Simulation summary

Bi3 Hf1 Nb1 O9 (space group P21); DFT-r2SCAN; theoretical lowest direct energy gap with spin–orbit effects 3.07 eV
K2HgSnO4 (space group C2); DFT-r2SCAN; energy separation between the two highest valence bands 0.49 eV
Ac<sub>3</sub>Al<sub>2</sub>MoO<sub>9</sub> (space group No. 164); r²SCAN+U; net magnetic moment μ 0.00 μB/atom
TlBa<sub>2</sub>YCu<sub>2</sub>O<sub>7</sub> (space group No. 123); r²SCAN+U; net magnetic moment μ 0.00 μB/atom
Hf<sub>3</sub>Nb<sub>2</sub>Ga<sub>3</sub> (space group No. 193); DFT-r2SCAN; plasma energy 2.51 eV; Fermi velocity v<sub>F</sub> (rms) 3.41 ×10⁵ m/s; bulk resistivity × electron mean free path 32.1 ×10⁻¹⁶ Ω m²; smallest intraband plasma frequency 2.15 eV; largest principal value of ω<sub>p</sub> 3.11 eV; ρ × λ (best axis) 26.1 ×10⁻¹⁶ Ω m²
Ti<sub>3</sub>AlN (space group No. 221); DFT-r2SCAN; bulk modulus 174 GPa
La<sub>2</sub>IrPtZn (space group No. 129); DFT-r2SCAN; ΔE<sub>f</sub> -0.85 eV per atom
Ni3Si (space group I4/mmm); DFT-r2SCAN; mean net atomic charge of Ni from Bader analysis -0.13 e; mean net atomic charge of Si from Bader analysis 0.40 e